Simulation summary

[r2SCAN] Si impurity at the (10-13) symmetric tilt boundary with [1-210] tilt axis in hexagonal close-packed Ru, solute on the most highly compressed Ru site, 0.67 nm² of boundary per solute atom (remark: this method missed its lab check): segregation energy from a substitutional site in bulk Ru (negative if bound) = -0.33 eV